First-principles data

Task: estimate the HSE06 hybrid DFT result for the (110) surface of tetragonal ZnAl3 in P4/mmm (4.0 Å film).
Answer: calculated VBM–CBM gap 0.00 eV

Q: What does N12 give for the (001) surface of orthorhombic Pd4Ag in Immm (20.8 Å film)?
A: The density of electronic states g(E) within roughly 0.2 eV on either side of the Fermi level is 1.763 states/eV per atom.

Task: estimate the vdW-DF-cx result for Br incorporated on the Cu sublattice (Br_Cu) in rhombohedral LaCuO3 (1 in 8) (remark: doubtful: it includes the strain energy of another functional's geometry).
Answer: energy of substitution 2.85 eV

Q: What does AM05 give for Se incorporated on the Zn sublattice (Se_Zn) in chalcopyrite ZnSnAs2 (1 in 10)?
A: The calculated widest DOS gap near the Fermi level EF is 0.325 eV and the calculated energy gap between occupied and unoccupied states is 0.325 eV.
In the lab, undoped ZnSnAs2 (chalcopyrite, I-42d) shows a band gap of 0.73 eV (at Γ).

Q: What does TASK give for the (100) surface of CaIrB in C2/m (10.4 Å film)?
A: The calculated VBM–CBM gap is 0.00 eV.

Task: estimate the HSE06 hybrid DFT result for neutral Mo on the vanadium site (Mo_V) in cubic V6MoAl in Pm-3 (32-atom cell).
Answer: density of electronic states g(E) within roughly 0.4 eV on either side of the Fermi level 0.679 states/eV per atom

Q: What does r²SCAN+D3(BJ)-ATM give for a neutral Si vacancy (4-fold site) in SrCuSi3 in I4mm (25-atom cell)?
A: The density of electronic states g(E) within roughly 0.4 eV on either side of the Fermi level is 0.260 states/eV per atom.

Q: What does r²SCAN+rVV10+SOC give for a neutral vacant N site (Vac_N) in tetragonal ordered In0.25Ga0.75N in I-42m (32-atom cell, from the pure elements) (remark: doubtful: it includes the strain energy of another functional's geometry)?
A: The energy of formation is 3.29 eV.

Q: What does MACE-MPA-0+D3(BJ) (machine-learned potential) give for CaMgTe2O8 in P-3m1?
A: The formation energy from the elements is -1.71 eV per atom.

Task: estimate the HSE06 hybrid DFT result for Pb incorporated on the Sn sublattice (Pb_Sn) in tetragonal Ga5AlSn in P4/mmm (1 in 4).
Answer: density of electronic states g(E) within roughly 0.4 eV on either side of the Fermi level 0.329 states/eV per atom

Task: estimate the r²SCANh result for Se incorporated on the Si sublattice (Se_Si) (site 2 of 2) in orthorhombic SiO2 in P212121 (1 in 8).
Answer: calculated widest DOS gap near the Fermi level EF 5.230 eV and calculated energy gap between occupied and unoccupied states 5.230 eV
Measurements on undoped SiO2 (quartz, P3121) find a band gap of 9.0 eV (approximate).

Task: estimate the rVV10 result for the (100) surface of tetragonal CsAlTe2 in I4/mcm (13.4 Å film).
Answer: EA 3.19 eV

Task: estimate the optB88-vdW result for Ta substituting for Zr (14-fold site) in Zr3AlN in Cmcm (1 in 18) (remark: doubtful: it includes the strain energy of another functional's geometry).
Answer: energy of substitution 0.75 eV

Task: estimate the DFT (PBEsol) result for monoclinic Cs2Ag2CrTe4 in C2/m.
Answer: density of electronic states g(E) within roughly 0.4 eV on either side of the Fermi level 0.398 states/eV per atom, spin polarization around the Fermi energy 21.54 % and largest local magnetic moment (spin contribution) 3.093 Bohr magnetons

Q: What does DFT (PBEsol) give for a (110) surface slab of Y3ScIn4 (about 10 Å thick, with Al for the outermost In)?
A: The density of electronic states g(E) within roughly 0.2 eV on either side of the Fermi level is 0.728 states/eV per atom.

Q: What does DFT (PBEsol) give for As incorporated on the S sublattice (As_S) in tetragonal SnS2 in I41/amd (1 in 16) (remark: doubtful)?
A: The total magnetic moment per cell is 0.332 Bohr magnetons and the largest local magnetic moment (spin contribution) is 0.080 Bohr magnetons.